Calculated properties

crystal; space group; functional; E_f [eV/atom]
Dy3BiO3; C2/m; r²SCAN+rVV10; -3.1